Simulation summary

- 4H-carborundum, (Oᵢ–C_Si) defect complex, 4H polytype, charge 0, C1 symmetry, local vibrational mode: the 6th highest of 6, in a phonon gap: r2SCAN (remark: its lab check passed, but had no case like this) harmonic vibrational frequency shift on substituting ¹³C for the defect's ¹²C -2.4 cm⁻¹
- alpha-quartz SiO2 in P3221, C on Si's site next to Zr on Si's site, charge 0, C1 symmetry, local vibrational mode: the 2nd highest of 5, mainly a stretch of O-C, in a phonon gap: r2SCAN (remark: its lab check passed, but had no case like this; the structure may be metastable in r2SCAN) harmonic vibrational frequency shift on substituting ¹³C for the defect's ¹²C -16.4 cm⁻¹
- β-trisilicon tetranitride, (Hᵢ–Ti_Si) defect complex, charge -2, Cs symmetry, local vibrational mode: the 3rd highest of 7: r2SCAN harmonic ¹⁴N → ¹⁵N isotope shift for an N atom 2.12 Å from the defect H atom -1.3 cm⁻¹
- monoclinic hafnium dioxide, Be_Hf, charge -2, C1 symmetry, local vibrational mode: the highest of 2: r2SCAN (remark: its lab check passed, but had no case like this) harmonic isotopic shift on replacing ¹⁶O with ¹⁸O at a site 1.53 Å from the defect's Be -9.3 cm⁻¹
- diamond cubic elemental silicon in Fd3̄m, #227, (Cᵢ–Pt_Si) defect complex, charge +1, Cs symmetry, local vibrational mode: the highest of 2: r2SCAN harmonic vibrational frequency shift on substituting ¹³C for the defect's ¹²C -33.2 cm⁻¹
- hafnium zirconate (HfZrO₄) in Pc, #7, (Hᵢ–Sc_Hf) defect complex, polar orthorhombic phase, Hf and Zr in alternate (001) planes, charge 0, C1 symmetry, local vibrational mode: the 3rd highest of 3, a bend or wag of H across its bond to O: r2SCAN (remark: may lie within the host's longitudinal optical band) harmonic isotopic shift on replacing ¹⁶O with ¹⁸O at a site 0.97 Å from the defect's H -2.9 cm⁻¹
- α-Al2O3 in R-3c, N on O's site next to interstitial H, charge 0, C1 symmetry, local vibrational mode: the 2nd highest of 3, a bend or wag of H across its bond to N: r2SCAN H→D isotope shift of the defect's harmonic vibrational frequency -337.1 cm⁻¹, harmonic H/D frequency ratio with the defect's H replaced by D 1.367
- wurtzite gallium(III) nitride, Nᵢ, charge -1, Cs symmetry, local vibrational mode: the 3rd highest of 5: r2SCAN isotopic shift in harmonic frequency on replacing the defect's ¹⁴N with ¹⁵N -24.9 cm⁻¹